HSE06 run on monoclinic Sc5ZrGe3Se3 (Cm, No. 8) finished: theoretical band gap = 0.00 eV